Calculated properties

Q: What does TASK on r2SCAN geometries give for wurtzite CdS (P63mc) with Cl on 6.25% of the S sites (1.2×10²¹ cm⁻³) (periodic array of neutral dopants, at the undoped r2SCAN+rVV10 lattice, no spin-orbit coupling) (remark: the same calculation in HSE06 missed its lab check)?
A: The calculated Eg(doped) − Eg(undoped), taken between host-like band edges is -0.157 eV.

Q: What does HSE06 on r2SCAN+rVV10 geometries give for 2H-MoTe2 (space group P63/mmc) with Se replacing 2.08% of the Te atoms (5.4×10²⁰ cm⁻³) (periodically doped bulk layered solid, neutral dopants, cell held at the pristine r2SCAN+rVV10 size and shape, no spin-orbit interaction) (remark: this method missed its lab check)?
A: The calculated Eg(doped) − Eg(undoped), taken between host-like band edges is 0.004 eV.

Q: What does LAK on r2SCAN geometries give for tellurium-doped GaAlAs2 (P-4m2) with [Te_As] = 1.4×10²¹ cm⁻³ (6.25% of that sublattice) (chemically ordered alloy, periodic neutral impurities, r2SCAN lattice of the undoped host, spin-orbit coupling neglected) (remark: the same calculation in HSE06 missed its lab check)?
A: The calculated Eg(doped) − Eg(undoped), taken between host-like band edges is 0.019 eV.

Q: What does HSE06 on r2SCAN geometries give for 4H-SiC (P63mc) with Se on 1.56% of the Si sites (7.6×10²⁰ cm⁻³) (periodic array of neutral dopants, site beside 4 C (quasi-cubic), at the undoped r2SCAN lattice, site symmetry 3m, no spin-orbit coupling) (remark: not checked against measurements; another form is close in energy, and other methods may prefer it; other states lie between the host-like edges)?
A: The calculated Eg(doped) − Eg(undoped), taken between host-like band edges is -0.087 eV and the energy separation of filled and empty bands in the doped crystal at the calculated k-points is 0.874 eV.